Simulation summary

| crystal | symmetry | theory | calculated band gap [eV] |
|---|---|---|---|
| TaVRu2 | P4/mmm | DFT (LDA) | 0.00 |